First-principles data

We ran scalar-relativistic ωB97M-V on an isolated pair of neutral Ga and Sn atoms (lowest electronic state found, spin-unrestricted) (remark: unlike r2SCAN's) and found that its net number of unpaired spins (0.35 Å apart) is 3.